An O atom (of a hydroxyl; neighbours In at 2.18 Å (which has 5 O), In at 2.30 Å (5 O), In at 2.35 Å (6 O); H at 0.977 Å; 0.98 Å from the defect) at interstitial H (charge +1; as a hydroxyl; nearest metals In at 2.6 Å, In at 2.6 Å, In at 2.7 Å, Ga at 2.8 Å and Ga at 2.8 Å) in amorphous InGaZnO4 with a low mass density of 5.53 g cm⁻³ was studied in HSE06 on r2SCAN geometries (remark: such values missed their lab check; a learned potential made the glass; includes a lasting rearrangement of the glass), where its ¹⁷O C_Q equals -4.83 MHz and its EFG asymmetry parameter η equals 0.57.